GaN [P63mc] (wurtzite structure, in tension along [2-1-13], other stresses relaxed) was studied in PBEsol (remark: not checked against measurements), where its engineering strain at the peak of the tensile stress–strain curve equals 20 %.